Calculated properties

* the reaction N2H4* → 2 NH2* on Rh(111) precovered with 1.9 acac per nm², 1.57 nm² cell, acac: acetylacetonate: harmonic transition-state theory on rev-vdW-DF2 (remark: this method missed its lab check on clean surfaces' barriers; any barrier to entering the layer is left out) log10 of the reactive sticking probability at 300 °C, assuming no blocking by the layer 0.0
* bare Cu(111) surface, ordered monolayer of the thiol C11H24S (R-SH → RS* + ½ H2, R = undecyl), 5.21 molecules/nm², 2 per cell: r2SCAN+rVV10 on rev-vdW-DF2 geometries (remark: not checked against measurements; without the metal adatoms that real thiolates bind) per-molecule reaction energy ΔE<sub>r</sub> (from the uncoated surface and gaseous reactant, ΔE<sub>r</sub> < 0 favorable) -2.23 eV
* amorphous In-Ga-Zn oxide (In:Ga:Zn = 3:1:2), Zn atom (bonded to 4 O at 1.91 to 2.26 Å), defect-free, quenched sample 3: LAK on r2SCAN geometries (remark: such values missed their lab check; a learned potential made the glass) ⁶⁷Zn quadrupolar coupling constant C_Q 38.0 MHz
* 3C-SiC [F-43m, cubic], Au substituting for Si, each chemical potential set to the energy per atom of the pure element: DFT-HSE06 (remark: not checked against measurements) formation energy in the -2 charge state with the Fermi level at the valence band maximum 10.61 eV
* gas-phase reaction TePh2 → TePh + Ph: a collision-limit estimate on ωB97M-V//PBE0-D3(BJ) (remark: not checked against measurements) log10 of the upper-bound first-order rate constant (s⁻¹) in the high-pressure limit at 200 °C -10.0, log10 of the upper-bound first-order rate constant (s⁻¹) in the high-pressure limit at 300 °C -4.9, log10 of the upper-bound first-order rate constant (s⁻¹) in the high-pressure limit at 400 °C -1.3
* diamond cubic Si, Hf in an interstitial position, ground-state configuration in each charge state: DFT-HSE06 (remark: the spin is unsure) V<sub>rel</sub> (q = 0) 11.3 Å^3, formation energy sensitivity to equibiaxial tensile strain in the (001) plane for the defect with charge 0, ∂E<sub>form</sub>/∂ε -87 meV/%, lowest slope of formation energy vs. tensile strain among defect orientations, uniaxial stress along [110], charge 0 -42 meV/%, dE_f/dε for uniaxial stress ∥ [110] (ε > 0 in tension, q = 0, max. over orientations) -39 meV/%
* Cu2O(100) with 5.6 bridging OH per nm² (a model of copper's native oxide), reaction O-H* + Hf(MeCp)2Me(OMe) → O-Hf(MeCp)2(OMe)* + CH4 (Hf(MeCp)2Me(OMe) = methoxo(methyl)bis(methylcyclopentadienyl)hafnium), 1.43 nm² cell: r2SCAN+rVV10 d<sub>TS</sub>(H–C) of the bond formed in the reaction 1.53 angstrom, d<sub>TS</sub>(Hf–O) of the bond formed in the reaction 2.27 angstrom, d<sub>TS</sub>(O–H) of the bond cleaved in the reaction 1.09 angstrom, d<sub>TS</sub>(Hf–C) of the bond cleaved in the reaction 2.64 angstrom, lower bound on the imaginary frequency of the transition state 337 cm^-1
* thermal ALD of IrAl on Al/Ir-terminated IrAl(110) from Ir(Me-amd)(CO)2, then Al(CH3)2Cl, then H2, doses: 10 Pa for 2 s then 100 Pa for 10 s then 100 Pa for 10 s, with 5 s purges, Me-amd: N,N'-dimethylacetamidinate: a mean-field microkinetic model on rev-vdW-DF2 (worse than guessing on published processes) (remark: this model missed its lab check; growth from the precursor alone may be false; the precursor already loosens a ligand as it lands; the model has no sink for the precursor's carbon, so any that stays limits growth; by-products leave only because the model's crowding weakens their binding; self-limited growth, with solid C favoured; not yet steady) net Al deposition per ALD cycle at 100 °C 0.18 atoms/nm², net Ir deposition per ALD cycle at 100 °C 0.15 atoms/nm²
* dissociative electron attachment to gas-phase FeF(CO) yielding F⁻ and Fe(CO): r2SCAN-D4//ωB97X-D3(BJ) (remark: not checked against measurements; a ground state's spin is unsure) thermochemical onset at 0 K 2.47 eV
* single gas-phase pair of neutral As and Re atoms, state: lowest found, energy reference: free atoms: scalar-relativistic MP2 (remark: not checked against measurements; lacks spin-orbit coupling, which matters here) two-body interaction energy at 1 Å separation 190.5 eV, two-body interaction energy at 1.1 Å separation 120.8 eV, two-body interaction energy at 1.2 Å separation 77.54 eV, two-body interaction energy at 1.3 Å separation 49.69 eV, two-body interaction energy at 1.4 Å separation 31.12 eV, two-body interaction energy at 1.5 Å separation 18.18 eV
* product complex for the gas-phase abstraction reaction MoCl<sub>4</sub> + SiH<sub>3</sub> → MoCl<sub>3</sub> + SiH<sub>3</sub>Cl, quartet state: PW6B95-D3(BJ)//ωB97X-D3(BJ) (remark: not checked against measurements) H<sub>rel</sub> (298 K, separated reactants as zero) -133.0 kJ mol⁻¹
* a 3-atom Cu cluster on monolayer WSe2, unreacted with the surface: DFT-PBEsol (remark: the same calculation in r2SCAN+rVV10 missed its lab check) energy of the heaped or upright form less the flat-lying form -0.35 eV
* gas-phase dissociative ionization e⁻ + Sn(NHMe)(NEtMe) → Sn(NEtMe)⁺ + NHMe + 2 e⁻: PBE0-D3(BJ)//ωB97X-D3(BJ) (remark: not checked against measurements) thermochemical onset at 0 K 8.89 eV
* the reaction SiH2N(CH3)2* → N(CH3)2* + SiH2* on Mo(110): harmonic transition-state theory on optB88-vdW//rev-vdW-DF2 (remark: the same calculation in rev-vdW-DF2 missed its lab check on barriers) decadic logarithm of the forward rate coefficient in s⁻¹ at 200 °C 9.0, decadic logarithm of the forward rate coefficient in s⁻¹ at 300 °C 9.8, decadic logarithm of the forward rate coefficient in s⁻¹ at 400 °C 10.3, log10 of the reverse rate coefficient in s⁻¹ per surface site at 300 °C, for unit coverages of the reacting species 6.0
* amorphous In-Ga-Zn oxide (In:Ga:Zn = 2:1:3), O atom (neighbours Zn at 1.93 Å (which has 4 O), Zn at 1.96 Å (4 O), Zn at 2.00 Å (4 O), In at 2.29 Å (5 O); 2.48 Å from the defect) at an O vacancy (charge +2; the missing O was bonded to 1 In, 1 Ga and 2 Zn; nearest metals Zn at 2.1 Å, Zn at 2.1 Å, In at 2.4 Å, Ga at 2.6 Å and In at 3.0 Å): DFT-r2SCAN (remark: not checked against measurements; a learned potential made the glass; without the cell's charged background, about 0.2 eV higher per unit of positive charge; with the core hole its sign may differ) O 1s binding energy shift without final-state effects, relative to the O average in the defect-free film 0.48 eV, O 1s binding energy shift in the initial-state approximation, relative to the same atom without the defect 0.49 eV
* gas-phase dissociative electron attachment e⁻ + SiMe(NEt2) → Si(NEt2) + CH3⁻: CCSD(T)//ωB97X-D3(BJ) (remark: not checked against measurements) thermochemical onset at 0 K 3.02 eV
* reaction MoCl* + H* → Mo* + HCl* on Si-terminated Mo<sub>3</sub>Si(110): optB88-vdW//rev-vdW-DF2 (remark: this method puts whole depositions too far uphill) reaction energy for separately adsorbed reactants and products 1.77 eV
* α-cristobalite SiO<sub>2</sub>(101) with 4.9 Q³ silanols/nm², N atom (in C4H12NSi; bonded to 2 C and Si; accepting an H bond from O) of the adsorbed product of the step O-H* + SiH2(NEt2)2 → O-SiH2(NEt2)* + HNEt2, adsorbed at an areal density of 0.61/nm²: HSE06 ΔSCF on r2SCAN+rVV10 geometries (remark: not checked against measurements; the product may have lower forms) core-level N 1s binding-energy shift (relative to N bonded to 2 C and Si in gaseous SiH2(NEt2)2) 0.93 eV
* added Cu atom in a-SiOCN (11% H), total cell charge 0, mean over cells of the lowest-energy site: PBEsol on r2SCAN geometries (remark: not checked against measurements; the glass is a bond-switching model) incorporation energy with respect to bulk Cu 2.11 eV, E<sub>sol</sub> (ref. free Cu atom) -1.96 eV
* reduced-density amorphous InGaZnO<sub>4</sub> (ρ = 5.24 g cm⁻³), Ga atom (bonded to 4 O; 3.09 Å from the defect) at an O vacancy holding two H (charge 0; as two H on metals; the missing O was bonded to 2 In and 2 Zn; nearest metals Zn at 2.1 Å, In at 2.2 Å, Zn at 2.6 Å, In at 3.2 Å and Ga at 3.4 Å): HSE06 on r2SCAN geometries (remark: such values missed their lab check; a learned potential made the glass; includes a lasting rearrangement of the glass) gallium-71 quadrupolar coupling C_Q 15.3 MHz
* gas-phase reaction Al(hfac)3 → Al(hfac)2 + hfac, hfac: hexafluoroacetylacetonato: a collision-limit estimate on ωB97M(2)//PBE0-D3(BJ) (remark: not checked against measurements; the program warned about an electronic state) log10 of the upper-bound first-order rate constant (s⁻¹) in the high-pressure limit at 200 °C -29.2, log10 of the upper-bound first-order rate constant (s⁻¹) in the high-pressure limit at 300 °C -20.3, log10 of the upper-bound first-order rate constant (s⁻¹) in the high-pressure limit at 400 °C -14.0
* α-Al2O3 [R-3c], interstitial Fe, charge +1, spin 3/2, about Ci symmetry, nucleus: Al with 6 O at 1.84 to 1.97 Å, 3.68 Å from the atom with the most spin, mean of 2 alike: DFT-HSE06 (remark: the sign means little, as η is near 1) ²⁷Al nuclear quadrupole coupling constant (NQCC) -2.36 MHz, electric field gradient asymmetry parameter 0.96
* gaseous TaF5, name: tantalum pentafluoride: binary-encounter-Bethe (BEB) theory on Hartree-Fock orbitals with an ωB97M-V threshold (remark: not checked against measurements; Hartree-Fock's electronic state may differ from DFT's) maximum total ionisation cross section by electron impact 7.78 Å², E(σ<sub>max</sub>) for electron-impact ionization 127 eV
* conversion of the ring species cyclo[C(CH<sub>2</sub>CH<sub>3</sub>)CH<sub>2</sub>CH<sub>2</sub>CH<sub>2</sub>CH<sub>2</sub>]* to cyclo[C(CH<sub>2</sub>CH<sub>3</sub>)CH<sub>2</sub>CH<sub>2</sub>CH<sub>2</sub>CH]* with release of H* onto Ru(10-15): optB88-vdW//rev-vdW-DF2 (remark: not checked against measurements) reaction energy for separately adsorbed reactants and products -0.71 eV